Calculated properties

- Ca₂IrNiO₆ (I4/m): r2SCAN (remark: doubtful: the cell isn't fully relaxed) formation energy per atom -1.90 eV/atom
- Cd₂Hg₂S₃Se (Pmm2): PBEsol formation energy per atom -0.41 eV/atom
- Zr₂Si (I4/mcm): r²SCAN+rVV10 formation energy per atom -0.85 eV/atom; vs experiment: formation enthalpy = -208.5 kJ/mol (tetragonal)
- InGaSTe (P-3m1): LDA formation energy per atom -0.39 eV/atom
- Ag₂Ga₅Al (I4/mmm): HSE06 (remark: doubtful: it includes the strain energy of another functional's geometry) formation energy per atom 0.08 eV/atom
- MgTiRhAl (F-43m): HSE06 formation energy per atom -0.69 eV/atom
- Ca₂NiPdIn₄ (Amm2): optB88-vdW (remark: doubtful: it includes the strain energy of another functional's geometry) formation energy per atom -0.52 eV/atom
- MgZnTe2 (P-31m): r2SCAN formation energy per atom -0.58 eV/atom
- Ga5AlNP5 (Cm): PBEsol formation energy per atom -0.35 eV/atom
- CaCuTeF (P4/nmm): HSE06 formation energy per atom -2.04 eV/atom
- HfAuAl (P-6m2): RPA@r²SCAN formation energy per atom -0.52 eV/atom
- BaAgSb (P6₃/mmc): r2SCAN formation energy per atom -0.93 eV/atom
- SrLiIn4Pd2 (Immm): r²SCAN+SOC formation energy per atom -0.61 eV/atom
- W2CuRuIr2Rh2 (C222): LDA (remark: doubtful: it includes the strain energy of another functional's geometry) formation energy per atom -0.15 eV/atom
- Ta₂ZrN₃ (P-62c): r2SCAN formation energy per atom -1.48 eV/atom
- MgPb₄S₅ (R-3m): LDA formation energy per atom -0.86 eV/atom
- ZrSn₃Se₈ (P2/m): LDA formation energy per atom -0.53 eV/atom
- Pb₃Sn₂HgTe₆ (C2/m): SG4 formation energy per atom -0.27 eV/atom
- Sn7S5Se2 (R-3m): r²SCAN+SOC formation energy per atom -0.40 eV/atom
- SnC₂N₄ (Pn-3m): HSE06 formation energy per atom 0.39 eV/atom
- Au2Ag3 (R-3m): rVV10 (remark: doubtful: it includes the strain energy of another functional's geometry) formation energy per atom -0.02 eV/atom
- BaSr₂Mg (Fm-3m): PBEsol formation energy per atom 0.03 eV/atom
- CdZnGe₂Bi₄ (I-4): r2SCAN formation energy per atom 0.14 eV/atom
- Mg₃ZnO₄ (Pmm2): r²SCAN+D3(BJ) (remark: doubtful: it includes the strain energy of another functional's geometry) formation energy per atom -2.67 eV/atom